First-principles data

At the HSE06 level, an O vacancy near the interface of SiO2 on Si(001) (0.5 Å into the amorphous SiO2 from interface 1) (remark: one site in one model; shallow levels aren't counted) shows a stable defect charge state q from VBM to CBM of Si of 0.00 e.
According to r2SCAN, a near-interface Si2O≡Si• center with added Cl in Al₂O₃/Si(001) (0.6 Å beneath the top (001) surface of Si in contact with Al₂O₃, interface 1) (remark: one site in one model; shallow levels aren't counted; a lower structure may be missing) has a stable defect charge state q from VBM to CBM of Si of 0.00 e.
At the HSE06 level, interstitial O near the interface of Hf0.5Zr0.5O2/SiO2 on Si(001) (1.5 Å into the amorphous SiO2 from interface 3, the second interface of SiO2 with Hf0.5Zr0.5O2, bonded to 1 O + 1 Si at charge 0, bonded to 2 Si at charge -2) (remark: one site in one model; shallow levels aren't counted) shows a stable defect charge state q from VBM to CBM of Si of -2 e.
According to HISS, O vacancy close to the Si(001)/Si₂N₂O interface (site in the amorphous Si₂N₂O film, 2.3 Å off interface 1, CN = 2 (Si)) (remark: one site in one model; shallow levels aren't counted) has a stable defect charge state q from VBM to CBM of Si of 0.00 e.
At the TASK level, O vacancy close to the Si(001)/HfSiO₄ interface (lower Si(001)/HfSiO₄ interface (no. 2), 4.4 Å into the amorphous HfSiO₄, site bonded to 1 Hf + 2 Si) (remark: one site in one model; shallow levels aren't counted; includes a wider rearrangement of the stack) shows a stable defect charge state q from VBM to CBM of Si of 0.00 e.